{"compound": "YGaAlSi", "space_group": "Cmcm", "system": "(130) surface", "method": "DFT-r2SCAN", "surface energy [J/m²]": 0.86}
{"compound": "PdGe2", "space_group": "Fm-3m", "method": "DFT-r2SCAN", "calculated energy gap [eV]": 0.00}
{"compound": "Co2Sn3Te2Se", "space_group": "P-1", "system": "temperature: 300", "method": "Boltzmann equation in PET-MAD, on a structure that the potential relaxed and DFT didn't", "MLIP-BTE ⟨κ_lat⟩ at room temperature [W/mK]": 4.85, "lattice thermal conductivity along the most conductive direction at room temperature from the Boltzmann transport equation with a machine-learned potential [W/mK]": 5.45, "LTC in the most thermally resistive direction at room temperature from the phonon Boltzmann equation with MLIP force constants [W/mK]": 4.14, "ratio of κL along the most conductive direction to that along the least conductive at room temperature (Boltzmann transport, ML interatomic potential)": 1.32, "κL,avg (300 K, isotopically pure, BTE, MLIP) [W/mK]": 4.93, "mean relative phonon linewidth at room temperature (BTE, machine-learning potential) [%]": 0.83}
{"compound": "Ti4Pt3", "space_group": "I4/mmm", "system": "start: r²SCAN", "method": "G0W0 from r2SCAN", "G0W0 electron lifetime at 2 eV [fs]": 2.0, "electron IMFP at 2 eV (G0W0) [nm]": 0.4, "G0W0 hole lifetime at 2 eV [fs]": 4.2, "G0W0 hole inelastic mean free path at 2 eV [nm]": 2.5, "electron IMFP at 5 eV (G0W0) [nm]": 0.6}
{"compound": "YZnGa2", "space_group": "Cmcm", "system": "(111) surface", "method": "DFT-r2SCAN", "surface energy [J/m²]": 1.19}
{"compound": "K2NaAlH6", "space_group": "Fm-3m", "method": "r2SCAN+rVV10", "shear modulus G [GPa]": 26, "Young's modulus of elasticity [GPa]": 61}
{"compound": "WRe", "space_group": "P4/nmm", "system": "(103) surface plane", "method": "DFT-r2SCAN", "surface energy [J/m²]": 3.45}
{"compound": "ordered Hf0.5Ti0.5O2", "space_group": "P2/c", "system": "(11-1) surface plane", "method": "DFT-r2SCAN", "surface energy [J/m²]": 1.05}